Simulation summary

rev-vdW-DF2 predicts that the band of the scissor of CH2 bonded to C and Mo (one mode per cell) at the reacting site after the step O-MoCl4* + AlEt3 → O-MoEtCl3* + AlEt2Cl (earlier: MoCl5 binds at O-H and loses Cl as HCl) on Q³ α-cristobalite SiO$_{2}$(101) surface (4.9 SiOH nm⁻²) (A$_{cell}$ = 1.6 nm²) (remark: such values missed their lab check in r2SCAN+rVV10; the product may have lower forms) has a harmonic frequency of 1387 1/cm.